First-principles data

Crystal & Space group & Theory & Remark & Excess enthalpy over a mechanical mixture of Pmm2 TiTaPt₂Al₄ and Pmm2 TiTaPt₂Cu₄ [meV/atom] \\
\hline
Ti₂Ta₂Pt₄Al₅Cu₃ & Fmm2 & PET-OMat-S (machine-learned potential) & doubtful: the cell and its end members may not have kept one structure & -18.90 \\